First-principles data

LaHfF7 (P21) by r2SCAN → single-crystal elastic constant C11 80.3 GPa, single-crystal elastic constant C12 48.8 GPa, single-crystal elastic constant C13 26.2 GPa, single-crystal elastic constant C22 51.1 GPa, single-crystal elastic constant C23 16.1 GPa, single-crystal elastic constant C33 113 GPa
C6H6KNaO7 (P-1), electrons by HSE06 + SOC (remark: The electrons are so heavy that they may hop rather than move in bands, which the calculation assumes) → thermopower S with 1e+18 carriers/cm³ at 900 K -799 μV/K, thermopower S with 1e+19 carriers/cm³ at 900 K -600 μV/K, thermopower S with 1e+20 carriers/cm³ at 900 K -402 μV/K, thermopower S with 1e+21 carriers/cm³ at 900 K -205 μV/K